{"compound": "Bi₂S₂IBr", "space_group": "No. 25", "method": "derived from a calculation of effective masses (r2SCAN on HSE06+D3's structure, without spin-orbit coupling)", "r²SCAN mean in-plane hole mass [m₀]": 0.63}
{"compound": "Ba-Tl-In-Sn compound Ba₅Tl₂In₃Sn", "space_group": "No. 187", "method": "PBEsol with the coupling to phonons", "electronic specific heat coefficient γ [mJ/(mol K²)]": 16.18}